DFT results

[a learned potential, on a structure that the potential relaxed and DFT didn't] Pt₄InSn (space group No. 26): volume after relaxation with a machine-learning interatomic potential instead of DFT = 16.42 Å3/atom, MLFF formation energy E_form of the MLFF-optimised structure without DFT re-optimisation = -0.429 eV atom⁻¹, machine-learned force field energy above the hull of competing phases (MLFF-optimised geometry, not optimised by DFT) = 50 meV per atom